{"formula": "In3Ga2N5", "sg": "Imm2", "case": "neutral In vacancy (site 1 of 2), 30-atom cell", "xc": "DFT-HSE06", "theoretical largest energy gap near the Fermi level [eV]": 1.253, "theoretical energy of the lowest unoccupied state relative to the highest occupied state [eV]": 1.253, "total magnetization of the cell [Bohr magnetons]": 3, "maximum atom-resolved spin moment [Bohr magnetons]": 0.734}
{"formula": "D019 Ti3Sn", "case": "Ta replacing Sn (Ta_Sn), 1/6 substitution", "xc": "r2SCAN+SOC", "DOS near E_F (about ±0.4 eV) [states/eV per atom]": 1.088}
{"formula": "tetragonal AgCu2", "sg": "I4/mmm", "case": "neutral missing Cu atom (v_Cu), 27 atoms per supercell", "xc": "DFT-PBEsol", "DOS near E_F (about ±0.4 eV) [states/eV per atom]": 0.275}
{"formula": "Ca5MnSe6", "sg": "C2/m", "case": "neutral Mn interstitial, 36-atom cell, from the pure elements", "xc": "r2SCAN+rVV10", "remark": "doubtful: it includes the strain energy of another functional's geometry", "E_form [eV]": 2.27}
{"formula": "rhombohedral Fe3Pt", "sg": "R-3m", "case": "(0001) surface, 3.4 Å thin film", "xc": "DFT-HSE06", "theoretical E_gap [eV]": 0.00}
{"formula": "hexagonal ZrAuIn", "sg": "P63/mmc", "case": "neutral missing In atom (v_In), supercell size: 36 atoms, reference: pure elements", "xc": "PET-MAD-S 1.6 (machine-learned potential)", "E_form [eV]": 0.85}
{"formula": "orthorhombic Ca2YAu3", "sg": "Cmmm", "case": "(010) surface, 15.2 Å thin film", "xc": "DFT-r2SCAN", "⟨d_NN⟩ [Å]": 3.027, "geometric slab thickness excluding atomic radii [Å]": 12.85, "smallest interatomic separation [Å]": 2.918}
{"formula": "orthorhombic In6AlSb7", "sg": "Imm2", "case": "neutral missing In atom (v_In) (site 2 of 3), 28 atoms per supercell", "xc": "B1WC", "remark": "doubtful: a missing or small moment may come from starting with too little spin, or none", "total magnetization of the cell [Bohr magnetons]": 0.000, "maximum atom-resolved spin moment [Bohr magnetons]": 0.000}
{"formula": "tetragonal MgYAu2", "sg": "P4/mmm", "xc": "DFT-PBEsol", "theoretical E_gap [eV]": 0.00}
{"formula": "hexagonal Mo4GaGeC2", "sg": "P-6m2", "case": "Zn replacing Ge (Zn_Ge), 1/4 substitution", "xc": "MACE-MPA-0 (machine-learned potential)", "substitutional energy [eV]": -0.04}
{"formula": "tetragonal PdCuZnAl", "sg": "P4mm", "case": "(110) surface, 8.6 Å thin film", "xc": "DFT-HSE06", "remark": "doubtful: it includes the strain energy of another functional's geometry", "surface energy σ [J m-2]": 1.20}
{"formula": "tetragonal SrZn2Ge2", "sg": "P4/nmm", "case": "(100) surface, 4.3 Å thin film", "xc": "r2SCAN+SOC", "WF [eV]": 3.77}
{"formula": "LaRh6Ge3As", "sg": "P-6m2", "case": "Bi substituting for Ge, 1 in 9", "xc": "DFT-PBEsol", "substitutional energy [eV]": 1.89}
{"formula": "monoclinic ordered AgTe0.5SSe0.5", "sg": "Cc", "case": "Po replacing Te (Po_Te), 1/8 substitution", "xc": "DFT-HSE06", "substitutional energy [eV]": 0.03}
{"formula": "SrCuBiS3", "sg": "P21/m", "xc": "DFT-HSE06", "theoretical E_gap [eV]": 1.91}
{"formula": "Ti3Bi", "sg": "Pm-3n", "case": "Si substituting for Bi, 1 in 8", "xc": "r2SCAN-L", "substitutional energy [eV]": -1.44}